r2SCAN run on In-Ga-Zn oxide (amorphous, 5:1:3 metal atomic ratio), Zn atom (bonded to 3 O; to 4 O without the defect; 1.73 Å from the defect) at an O vacancy (charge 0; the missing O was bonded to 1 Ga and 2 Zn; nearest metals Ga at 1.6 Å, Zn at 1.7 Å, Zn at 1.7 Å, Zn at 3.0 Å and Zn at 3.2 Å) (remark: such values missed their lab check; a learned potential made the glass; the sign means little, as η is near 1) finished: quadrupole coupling C_Q of ⁶⁷Zn = 10.3 MHz, field-gradient asymmetry η = 0.91
transition-state theory on HSE06-D3(BJ)//r2SCAN+rVV10 run on a-HfO2 (6.7 OH/nm²), reaction [C4H9S]* + MoCl5 → Cl* + [C4H9S]MoCl4 at a full inhibitor layer of butanethiol (bound by BuSH + OH* → C4H9S* + H2O; 3.3 per nm²), 1.19 nm² supercell, gas pressure 10 Pa (remark: not checked against measurements; an unconfirmed saddle; in the adsorbed product the ligand only bridges to the surface; one patch of a glass that a learned potential made; the separated products may be too high; with estimated vibrations) finished: log10 of the net rate per site in s⁻¹, ignoring competing reactions (250 °C) = 4.1, log10 of the net rate per site in s⁻¹, ignoring competing reactions (400 °C) = 4.1, log10 of the net rate per site in s⁻¹, ignoring competing reactions (550 °C) = 4.0